{"compound": "quartz (silica)", "space_group": "P3_221, no. 154", "system": "Mg substitutional on Si paired with a P substitutional on Si, charge 0, spin 1/2, about C1 symmetry, nucleus: Mg with 4 O at 1.83 to 1.99 Å, part of the defect, 1.99 Å from the atom with the most spin", "method": "HSE06", "remark": "HSE06, which gave the structure, may spread the hole too far", "quadrupole coupling eQVzz/h of ²⁵Mg [MHz]": -15.8, "field-gradient asymmetry η": 0.84, "net spin on the atom (in its Voronoi cell) [electrons]": -0.008, "net s spin on the atom (in its PAW sphere) [electrons]": -0.001, "net p spin on the atom (in its PAW sphere) [electrons]": -0.002, "net d spin on the atom (in its PAW sphere) [electrons]": -0.001}
{"compound": "B1 magnesium oxide", "system": "vacant O site paired with a vacant O site, charge +1, spin 1/2, about D2h symmetry, nucleus: Mg with 5 O at 2.05 to 2.10 Å, 3.09 Å from the atom with the most spin, mean of 4 alike", "method": "r2SCAN on HSE06 geometries", "quadrupole coupling eQVzz/h of ²⁵Mg [MHz]": 4.36, "net spin on the atom (in its Voronoi cell) [electrons]": 0.076}
{"compound": "β-silicon nitride", "space_group": "P6_3/m, no. 176", "system": "Mg substitutional on Si paired with a vacant N site, charge -2, spin 1/2, on the N site with 3 Si at a mean 1.73 Å, about Cs symmetry, nucleus: Mg with 3 N at 1.99 to 2.00 Å, part of the defect, 2.72 Å from the atom with the most spin", "method": "HSE06", "quadrupole coupling eQVzz/h of ²⁵Mg [MHz]": 3.16, "field-gradient asymmetry η": 0.76, "net spin on the atom (in its Voronoi cell) [electrons]": 0.082, "net s spin on the atom (in its PAW sphere) [electrons]": -0.001, "net p spin on the atom (in its PAW sphere) [electrons]": 0.006, "net d spin on the atom (in its PAW sphere) [electrons]": 0.008}